DFT results

According to unimolecular rate theory on PBE0-D3(BJ), gaseous cyclo[CH(CH2CH3)CH2CH2CH2CH2] (10 Pa in 100 Pa of N2) (remark: the same calculation in ωB97M-V missed its lab check on main-group rates; faster routes may be missing) has an upper-limit log10 k_tot (k_tot in s⁻¹), single-step unimolecular dissociation, all channels, 100 °C of -26.9, an upper-limit log10 k_tot (k_tot in s⁻¹), single-step unimolecular dissociation, all channels, 200 °C of -16.9, an upper-limit log10 k_tot (k_tot in s⁻¹), single-step unimolecular dissociation, all channels, 300 °C of -10.4, an upper-limit log10 k_tot (k_tot in s⁻¹), single-step unimolecular dissociation, all channels, 400 °C of -5.8 and a T(k_tot,upper = 0.01 s⁻¹) for one-step unimolecular decomposition of 515 °C.

According to unimolecular rate theory on CCSD(T)//PBE0-D3(BJ), gaseous CH2CO (10 Pa in 100 Pa of N2) (remark: the same calculation in ωB97M-V missed its lab check on main-group rates; faster routes may be missing; the fastest channel needs a change of spin, so may be far slower) has an upper-limit log10 k_tot (k_tot in s⁻¹), single-step unimolecular dissociation, all channels, 100 °C of -30.7, an upper-limit log10 k_tot (k_tot in s⁻¹), single-step unimolecular dissociation, all channels, 200 °C of -21.6, an upper-limit log10 k_tot (k_tot in s⁻¹), single-step unimolecular dissociation, all channels, 300 °C of -15.6 and an upper-limit log10 k_tot (k_tot in s⁻¹), single-step unimolecular dissociation, all channels, 400 °C of -11.5.

According to unimolecular rate theory on ωB97M(2)//PBE0-D3(BJ), gaseous CH4 (10 Pa in 100 Pa of N2) (remark: the same calculation in ωB97M-V missed its lab check on main-group rates) has an upper-limit log10 k_tot (k_tot in s⁻¹), single-step unimolecular dissociation, all channels, 100 °C of -48.2, an upper-limit log10 k_tot (k_tot in s⁻¹), single-step unimolecular dissociation, all channels, 200 °C of -35.3, an upper-limit log10 k_tot (k_tot in s⁻¹), single-step unimolecular dissociation, all channels, 300 °C of -27.0 and an upper-limit log10 k_tot (k_tot in s⁻¹), single-step unimolecular dissociation, all channels, 400 °C of -21.1.

According to unimolecular rate theory on r2SCAN-D4//PBE0-D3(BJ), gaseous AlBr2I (10 Pa in 100 Pa of N2) (remark: the same calculation in ωB97M-V missed its lab check on main-group rates) has an upper-limit log10 k_tot (k_tot in s⁻¹), single-step unimolecular dissociation, all channels, 100 °C of -30.2, an upper-limit log10 k_tot (k_tot in s⁻¹), single-step unimolecular dissociation, all channels, 200 °C of -21.2, an upper-limit log10 k_tot (k_tot in s⁻¹), single-step unimolecular dissociation, all channels, 300 °C of -15.5 and an upper-limit log10 k_tot (k_tot in s⁻¹), single-step unimolecular dissociation, all channels, 400 °C of -11.5.

At the unimolecular rate theory on CCSD(T)//PBE0-D3(BJ) level, gaseous WF3 (10 Pa in 100 Pa of N2) (remark: the same calculation in ωB97M-V missed its lab check on main-group rates; spin-orbit coupling is treated only roughly; a ground state's spin is unsure) shows an upper-limit log10 k_tot (k_tot in s⁻¹), single-step unimolecular dissociation, all channels, 100 °C of -57.9, an upper-limit log10 k_tot (k_tot in s⁻¹), single-step unimolecular dissociation, all channels, 200 °C of -42.9, an upper-limit log10 k_tot (k_tot in s⁻¹), single-step unimolecular dissociation, all channels, 300 °C of -33.2 and an upper-limit log10 k_tot (k_tot in s⁻¹), single-step unimolecular dissociation, all channels, 400 °C of -26.4.

According to unimolecular rate theory on ωB97M(2)//PBE0-D3(BJ), gaseous NbH3Cp2 (10 Pa in 100 Pa of N2) (remark: the same calculation in ωB97M-V missed its lab check on main-group rates; the fastest channel needs a change of spin, so may be far slower) has an upper-limit log10 k_tot (k_tot in s⁻¹), single-step unimolecular dissociation, all channels, 100 °C of 3.7, an upper-limit log10 k_tot (k_tot in s⁻¹), single-step unimolecular dissociation, all channels, 200 °C of 5.7, an upper-limit log10 k_tot (k_tot in s⁻¹), single-step unimolecular dissociation, all channels, 300 °C of 6.4 and an upper-limit log10 k_tot (k_tot in s⁻¹), single-step unimolecular dissociation, all channels, 400 °C of 6.7.

According to unimolecular rate theory on ωB97M-V//PBE0-D3(BJ), gaseous TaH3Cp2 (10 Pa in 100 Pa of N2) (remark: this method missed its lab check on main-group rates; the fastest channel needs a change of spin, so may be far slower) has an upper-limit log10 k_tot (k_tot in s⁻¹), single-step unimolecular dissociation, all channels, 100 °C of 0.4, an upper-limit log10 k_tot (k_tot in s⁻¹), single-step unimolecular dissociation, all channels, 200 °C of 4.0, an upper-limit log10 k_tot (k_tot in s⁻¹), single-step unimolecular dissociation, all channels, 300 °C of 5.8, an upper-limit log10 k_tot (k_tot in s⁻¹), single-step unimolecular dissociation, all channels, 400 °C of 6.4 and a T(k_tot,upper = 0.01 s⁻¹) for one-step unimolecular decomposition of 55 °C.

At the unimolecular rate theory on ωB97M(2)//PBE0-D3(BJ) level, gaseous cyclo[C(CO)CHCHCHCH] (10 Pa in 100 Pa of N2) (remark: the same calculation in ωB97M-V missed its lab check on main-group rates; faster routes may be missing) shows an upper-limit log10 k_tot (k_tot in s⁻¹), single-step unimolecular dissociation, all channels, 100 °C of -27.5, an upper-limit log10 k_tot (k_tot in s⁻¹), single-step unimolecular dissociation, all channels, 200 °C of -17.8, an upper-limit log10 k_tot (k_tot in s⁻¹), single-step unimolecular dissociation, all channels, 300 °C of -11.5, an upper-limit log10 k_tot (k_tot in s⁻¹), single-step unimolecular dissociation, all channels, 400 °C of -7.1 and a T(k_tot,upper = 0.01 s⁻¹) for one-step unimolecular decomposition of 570 °C.

According to unimolecular rate theory on ωB97M(2)//PBE0-D3(BJ), gaseous CH3CH(CH3)NCHCHNC(CH2)CH3 (10 Pa in 100 Pa of N2) (remark: the same calculation in ωB97M-V missed its lab check on main-group rates; faster routes may be missing) has an upper-limit log10 k_tot (k_tot in s⁻¹), single-step unimolecular dissociation, all channels, 100 °C of -24.0, an upper-limit log10 k_tot (k_tot in s⁻¹), single-step unimolecular dissociation, all channels, 200 °C of -14.9, an upper-limit log10 k_tot (k_tot in s⁻¹), single-step unimolecular dissociation, all channels, 300 °C of -8.9, an upper-limit log10 k_tot (k_tot in s⁻¹), single-step unimolecular dissociation, all channels, 400 °C of -4.8 and a T(k_tot,upper = 0.01 s⁻¹) for one-step unimolecular decomposition of 485 °C.

According to unimolecular rate theory on r2SCAN-D4//PBE0-D3(BJ), gaseous CH3C(O)NCH2 (10 Pa in 100 Pa of N2) (remark: the same calculation in ωB97M-V missed its lab check on main-group rates; faster routes may be missing) has an upper-limit log10 k_tot (k_tot in s⁻¹), single-step unimolecular dissociation, all channels, 100 °C of -15.6, an upper-limit log10 k_tot (k_tot in s⁻¹), single-step unimolecular dissociation, all channels, 200 °C of -8.6, an upper-limit log10 k_tot (k_tot in s⁻¹), single-step unimolecular dissociation, all channels, 300 °C of -4.3, an upper-limit log10 k_tot (k_tot in s⁻¹), single-step unimolecular dissociation, all channels, 400 °C of -1.5 and a T(k_tot,upper = 0.01 s⁻¹) for one-step unimolecular decomposition of 380 °C.

At the unimolecular rate theory on PBE0-D3(BJ) level, gaseous MoF4 (10 Pa in 100 Pa of N2) (remark: the same calculation in ωB97M-V missed its lab check on main-group rates) shows an upper-limit log10 k_tot (k_tot in s⁻¹), single-step unimolecular dissociation, all channels, 100 °C of -43.5, an upper-limit log10 k_tot (k_tot in s⁻¹), single-step unimolecular dissociation, all channels, 200 °C of -30.9, an upper-limit log10 k_tot (k_tot in s⁻¹), single-step unimolecular dissociation, all channels, 300 °C of -22.8 and an upper-limit log10 k_tot (k_tot in s⁻¹), single-step unimolecular dissociation, all channels, 400 °C of -17.3.

At the unimolecular rate theory on PBE0-D3(BJ) level, gaseous WO2F2 (10 Pa in 100 Pa of N2) (remark: the same calculation in ωB97M-V missed its lab check on main-group rates) shows an upper-limit log10 k_tot (k_tot in s⁻¹), single-step unimolecular dissociation, all channels, 100 °C of -62.4, an upper-limit log10 k_tot (k_tot in s⁻¹), single-step unimolecular dissociation, all channels, 200 °C of -45.8, an upper-limit log10 k_tot (k_tot in s⁻¹), single-step unimolecular dissociation, all channels, 300 °C of -35.1 and an upper-limit log10 k_tot (k_tot in s⁻¹), single-step unimolecular dissociation, all channels, 400 °C of -27.7.

According to unimolecular rate theory on ωB97M(2)//PBE0-D3(BJ), gaseous Si3H8 (10 Pa in 100 Pa of N2) (remark: the same calculation in ωB97M-V missed its lab check on main-group rates) has an upper-limit log10 k_tot (k_tot in s⁻¹), single-step unimolecular dissociation, all channels, 100 °C of -13.5, an upper-limit log10 k_tot (k_tot in s⁻¹), single-step unimolecular dissociation, all channels, 200 °C of -6.9, an upper-limit log10 k_tot (k_tot in s⁻¹), single-step unimolecular dissociation, all channels, 300 °C of -2.7, an upper-limit log10 k_tot (k_tot in s⁻¹), single-step unimolecular dissociation, all channels, 400 °C of 0.3 and a T(k_tot,upper = 0.01 s⁻¹) for one-step unimolecular decomposition of 320 °C.

At the unimolecular rate theory on ωB97M-V//PBE0-D3(BJ) level, gaseous MoOCl2 (10 Pa in 100 Pa of N2) (remark: this method missed its lab check on main-group rates) shows an upper-limit log10 k_tot (k_tot in s⁻¹), single-step unimolecular dissociation, all channels, 100 °C of -45.8, an upper-limit log10 k_tot (k_tot in s⁻¹), single-step unimolecular dissociation, all channels, 200 °C of -33.4, an upper-limit log10 k_tot (k_tot in s⁻¹), single-step unimolecular dissociation, all channels, 300 °C of -25.4 and an upper-limit log10 k_tot (k_tot in s⁻¹), single-step unimolecular dissociation, all channels, 400 °C of -19.9.

According to unimolecular rate theory on r2SCAN-D4//PBE0-D3(BJ), gaseous MoCl5 (10 Pa in 100 Pa of N2) (remark: the same calculation in ωB97M-V missed its lab check on main-group rates) has an upper-limit log10 k_tot (k_tot in s⁻¹), single-step unimolecular dissociation, all channels, 100 °C of -11.7, an upper-limit log10 k_tot (k_tot in s⁻¹), single-step unimolecular dissociation, all channels, 200 °C of -5.9, an upper-limit log10 k_tot (k_tot in s⁻¹), single-step unimolecular dissociation, all channels, 300 °C of -2.4, an upper-limit log10 k_tot (k_tot in s⁻¹), single-step unimolecular dissociation, all channels, 400 °C of -0.1 and a T(k_tot,upper = 0.01 s⁻¹) for one-step unimolecular decomposition of 315 °C.

According to unimolecular rate theory on ωB97M-V//PBE0-D3(BJ), gaseous SiI3N(C(CH3)(NCH3))(CH3) (10 Pa in 100 Pa of N2) (remark: this method missed its lab check on main-group rates; faster routes may be missing) has an upper-limit log10 k_tot (k_tot in s⁻¹), single-step unimolecular dissociation, all channels, 100 °C of -19.1, an upper-limit log10 k_tot (k_tot in s⁻¹), single-step unimolecular dissociation, all channels, 200 °C of -11.3, an upper-limit log10 k_tot (k_tot in s⁻¹), single-step unimolecular dissociation, all channels, 300 °C of -6.2, an upper-limit log10 k_tot (k_tot in s⁻¹), single-step unimolecular dissociation, all channels, 400 °C of -2.7 and a T(k_tot,upper = 0.01 s⁻¹) for one-step unimolecular decomposition of 425 °C.